Computed values

With SevenNet-0 (machine-learned potential), we obtain for ScIn3Bi2O4 (Amm2) (remark: doubtful: the cell and its end members may not have kept one structure) a mixing enthalpy with respect to I4/mmm Sc2BiO2 and I4/mmm In2BiO2 of -35.25 meV/atom.